DFT results

Compound & Symmetry & Method & Anisotropic Eliashberg Tc [K] & lab value \\
\hline
trigonal NO5Sc6 & P-3m1, #164 & anisotropic Eliashberg theory in PBEsol & 8.0 & - \\
ScC & C2/c & anisotropic Eliashberg theory in PBEsol & 3.9 & - \\
tetragonal AlN5Ti4 & I4/mmm, #139 & anisotropic Eliashberg theory in PBEsol & 14.1 & - \\
trigonal AsSSc & P3m1, #156 & anisotropic Eliashberg theory in PBEsol & 1.9 & - \\
Nb2B2C & R-3m & anisotropic Eliashberg theory in PBEsol & 10.4 & - \\
orthorhombic N6Nb2Sc3Zr & Cmcm, #63 & anisotropic Eliashberg theory in PBEsol & 1.2 & - \\
monoclinic C2Mo3 & C2/m, #12 & anisotropic Eliashberg theory in PBEsol & 15.8 & C2Mo3 (complex hexagonal, P63/mmc): superconducting temperature 9 K (transition midpoint, quenched, sensitive to quench severity) \\
rhombohedral C5Ti2V3 & R-3m, #166 & anisotropic Eliashberg theory in PBEsol & 13.2 & - \\
tetragonal C2NiTh2 & I4/mmm, #139 & anisotropic Eliashberg theory in PBEsol & 0.0 & - \\
ZrNb2C3 & I4/mmm & anisotropic Eliashberg theory in PBEsol & 9.3 & - \\